When a Sc atom occupying an Y lattice site (Sc_Y) in cubic yttria (space group Ia-3, no. 206) (ground-state structure at each charge state q) is calculated with DD-r2SCAN (remark: not checked against measurements), the relaxation volume (charge +1, Fermi level at the valence band top) is -5.8 Å³ and the relaxation volume (charge +1, Fermi level at the conduction band bottom) is -1.1 Å³.